Simulation summary

We ran DFT-r2SCAN on half-Heusler HfNiSi and found that its spin-orbit-corrected cohesive energy E_coh is 5.93 eV per atom. When Na3WN3 (Cc) is calculated with DFT-r2SCAN, the spin-orbit-corrected cohesive energy E_coh is 4.20 eV per atom. We ran DFT-r2SCAN on LaTa2O5N (Pc) and found that its spin-orbit-corrected cohesive energy E_coh is 7.25 eV per atom. We ran DFT-r2SCAN on cubic perovskite KTaO3 and found that its spin-orbit-corrected cohesive energy E_coh is 6.30 eV per atom.